When cubic diamond (Fd-3m) with 3.12% substitution of C by As (dopant density 5.5×10²¹ cm⁻³) (ordered neutral dopants, r2SCAN lattice parameters of the pristine host, site symmetry -43m) is calculated with r2SCAN (remark: not checked against measurements), the mean nearest-neighbour distance of arsenic is 1.767 Å, the off-site displacement of the arsenic atom is 0.00 Å and the average first-nearest-neighbor (1NN) distance at the host site prior to substitution is 1.541 Å.